Simulation summary

* wurtzite zinc oxide, substitutional potassium on the zinc site, charge 0, spin 1/2, about Cs symmetry, nucleus: K with 5 O at 2.39 to 3.16 Å, part of the defect, 2.39 Å from the atom with the most spin: r2SCAN on HSE06 geometries (remark: the isotropic part lacks core polarization) ³⁹K isotropic hyperfine coupling constant A_iso -0.71 MHz, b for ³⁹K (A∥ = a + 2b) 2.12 MHz
* α-quartz silica, interstitial potassium atom, charge 0, spin 1/2, about C1 symmetry, nucleus: K with 7 O at 2.40 to 2.76 Å, part of the defect, 2.93 Å from the atom with the most spin: PBEsol on HSE06 geometries (remark: this charge is never the stable one; the isotropic part lacks core polarization) ³⁹K isotropic hyperfine coupling constant A_iso 4.41 MHz, b for ³⁹K (A∥ = a + 2b) 0.12 MHz